At the DFT (r2SCAN) level, the (100) surface of Ta2O5 (C2/m) (ending in O over TaO, from the bulk band edges) shows an IP of 7.2 eV.
At the hybrid DFT (HSE06) level, a (110)-oriented fluorite calcium difluoride surface (terminated by half a plane of CaF2 over CaF2, from the bulk band edges) shows an IP of 8.9 eV. When CaF2 (Fm-3m) is measured, the ionisation energy is 11.96 eV (printed as work function, counted from valence band top).
According to DFT (r2SCAN), a (010)-oriented Ca3MgO4 surface (Pmmm, #47) (terminated by Ca2O2 over CaMgO2, from the bulk band edges) has an IP of 3.9 eV.
According to hybrid DFT (HSE06), a (11-1)-oriented Zn2Si2AsP3 surface (C2, #5) (terminated by ZnSiAsP over ZnP, from the bulk band edges) has an IP of 5.7 eV.
According to DFT (r2SCAN), a (010)-oriented BaSb2Xe5F22 surface (Fmmm, #69) (terminated by 2 F over 2 F, from the bulk band edges) has an IP of 8.5 eV.
At the r2SCAN+rVV10 level, a (110)-oriented Ag2SnTe3 surface (Cmc2_1, #36) (terminated by AgSnTe2 over Ag2Te2, from the bulk band edges) shows an IP of 5.0 eV.
At the DFT (r2SCAN) level, a (001)-oriented Bi3NbO7 surface (P-1, #2) (terminated by half a plane of Bi over O, Bi and O, from the bulk band edges) shows an IP of 5.2 eV.
At the DFT (r2SCAN) level, a (100)-oriented ε-bismuth sesquioxide surface (terminated by Bi over O, from the bulk band edges) shows an IP of 5.1 eV.
According to r2SCAN+rVV10, a (10-2)-oriented CaN2F2 surface (C2/m, #12) (terminated by NF over Ca, from the bulk band edges) has an IP of 8.6 eV.
According to hybrid DFT (HSE06), a (011) slab of gasparite-(La) (lanthanum orthoarsenate) (terminated by O over O and LaAs, from the bulk band edges) has an IP of 8.5 eV.
At the DFT (r2SCAN) level, a (010)-oriented PZT 75/25 surface (Cm, #8) (terminated by half a plane of Pb2Zr2O2 over O, from the bulk band edges) shows an IP of 5.1 eV.
At the hybrid DFT (HSE06) level, the (001) surface of Cu3GaAl2Se6 (C2) (ending in CuAlSe2 over CuGaSe2, CuAlSe2 and CuAlSe2, from the bulk band edges) shows an IP of 5.9 eV.
At the DFT (r2SCAN) level, a (001) slab of Zn2(BO3)(OH) (P2_1, #4) (terminated by H over O, from the bulk band edges) shows an IP of 7.0 eV.
According to DFT (r2SCAN), a (-112)-oriented Y3NbO7 surface (P-1, #2) (terminated by O over O and O, from the bulk band edges) has an IP of 6.7 eV.
At the hybrid DFT (HSE06) level, a (100) slab of Ni3Mo2O8(SeO3) (P-1, #2) (terminated by O over Ni, O, O and MoO, from the bulk band edges) shows an IP of 7.3 eV.
According to hybrid DFT (HSE06), a (110)-oriented rubidium indium diphosphate surface (P2_1/c, #14) (terminated by O over half a plane of Rb2O2 and Rb, from the bulk band edges) has an IP of 7.9 eV.
According to r2SCAN+U, a (10-10)-oriented Sr3Cr2MoO9 surface (P-3m1, #164) (terminated by half a plane of O over SrCrO, 2 O and SrMoO, from the bulk band edges) has an IP of 5.4 eV.
According to hybrid DFT (HSE06), the (010) surface of MgSiAsP (Cc) (ending in P over Si, from the bulk band edges) has an IP of 5.7 eV.
At the hybrid DFT (HSE06) level, a (10-10)-oriented Cs2NaC6N9 surface (P6_3/m, #176) (terminated by N over Cs2C2N2, from the bulk band edges) shows an IP of 6.3 eV.
At the r2SCAN+rVV10 level, a (101)-oriented chalcopyrite MgGeSb2 surface (terminated by half a plane of Sb over Mg, from the bulk band edges) shows an IP of 4.4 eV.
According to hybrid DFT (HSE06), a (100)-oriented CsOH·2H2O surface (Pca2_1, #29) (terminated by OH over H and OH, from the bulk band edges) has an IP of 7.5 eV.
According to DFT (r2SCAN), the (101) surface of BeZnSn2As4 (I-42m) (ending in half a plane of Sn over As, from the bulk band edges) has an IP of 5.0 eV.
According to DFT (r2SCAN), a (001)-oriented AlV3O9 surface (C2/c, #15) (terminated by half a plane of AlO over O, from the bulk band edges) has an IP of 8.3 eV.
According to r2SCAN+rVV10, a (102)-oriented chalcopyrite silver aluminum ditelluride surface (terminated by Te over Ag2Al2Te2, from the bulk band edges) has an IP of 5.4 eV.
According to hybrid DFT (HSE06), the (10-11) surface of BaPb2(CO3)2F2 (R-3m) (ending in Pb over O (out of 3 O), F, C, 2 O (out of 3 O) and Ba, from the bulk band edges) has an IP of 6.1 eV.
At the hybrid DFT (HSE06) level, a (11-20)-oriented Ho7PtI12 surface (R-3, #148) (terminated by I over I, from the bulk band edges) (remark: 4f levels left out) shows an IP of 3.8 eV.
According to hybrid DFT (HSE06), the (1-10) surface of C8H11NO7 (P-1) (ending in HO over O, from the bulk band edges) has an IP of 6.3 eV.
At the DFT (r2SCAN) level, a (010)-oriented BaAu2GeS4 surface (C222_1, #20) (terminated by Ba over 2 S, from the bulk band edges) shows an IP of 4.2 eV.
At the hybrid DFT (HSE06) level, a (110)-oriented Ce2NCl3 surface (Ibam, #72) (terminated by half a plane of Cl over Cl, from the bulk band edges) shows an IP of 6.0 eV.
At the hybrid DFT (HSE06) level, the (103) surface of Cu2BeSnSe4 (I-4) (ending in half a plane of Sn over Se, from the bulk band edges) shows an IP of 5.5 eV.
At the r2SCAN+rVV10 level, a (210)-oriented rock-salt barium monotelluride surface (Fm-3m, #225) (terminated by BaTe over BaTe, from the bulk band edges) shows an IP of 4.6 eV. Measurements on BaTe (cubic, Fm-3m) find an ionisation energy of 4.8 eV (298 K, photoelectric threshold).
According to DFT (r2SCAN), a (011)-oriented La3Gd5O12 surface (I2_12_12_1, #24) (terminated by GdO over O, from the bulk band edges) has an IP of 4.7 eV.